| crystal | case | method | remark | result |
|---|---|---|---|---|
| indium gallium oxide (amorphous, 1 In per 5 Ga) | O atom (of a hydroxyl; neighbours Ga at 2.00 Å (which has 5 O), In at 2.23 Å (6 O), Ga at 2.26 Å (6 O); H at 0.981 Å; 0.98 Å from the defect) at interstitial H (charge +1; as a hydroxyl; nearest metals Ga at 2.4 Å, Ga at 2.6 Å, Ga at 2.7 Å, In at 2.8 Å and In at 2.9 Å) | LAK on r²SCAN geometries | such values missed their lab check; a learned potential made the glass | electric quadrupole coupling constant C_Q of the O-17 nucleus -5.40 MHz; EFG tensor asymmetry 0.53 |
| amorphous In-Ga-Zn oxide (In:Ga:Zn = 1:4:1) | O atom (bonded to 1 In and 2 Ga at 1.82 to 2.17 Å), defect-free, quenched sample 3 | LAK on r²SCAN geometries | such values missed their lab check; a learned potential made the glass | electric quadrupole coupling constant C_Q of the O-17 nucleus 4.00 MHz |
| Ga2O3 in the amorphous phase | O atom (bonded to 3 Ga; 2.86 Å from the defect) at an O vacancy with one H 2.3 Å away (charge -1; as H on metal; the missing O was bonded to 3 Ga; the metals nearest to the vacant site are Ga at 1.0 Å, Ga at 1.7 Å, Ga at 3.0 Å, Ga at 3.5 Å and Ga at 3.6 Å) | LAK on r²SCAN geometries | such values missed their lab check; a learned potential made the glass; metals trap two of the electrons; includes a lasting rearrangement of the glass | electric quadrupole coupling constant C_Q of the O-17 nucleus 5.00 MHz |
| a-In–Ga–Zn–O with cation ratio In:Ga:Zn = 1:2:1 | O atom (bonded to 1 In, 1 Ga and 1 Zn at 1.84 to 2.08 Å), defect-free, quenched sample 7 | LAK on r²SCAN geometries | such values missed their lab check; a learned potential made the glass | electric quadrupole coupling constant C_Q of the O-17 nucleus 3.65 MHz |